DFT results

* tetragonal Lu₂SrBa₂O₅Te in I4/mmm: r²SCAN energy of mixing from Sr3Lu2O5Te and Ba3Lu2O5Te in the P4/mmm structure -17.42 meV/atom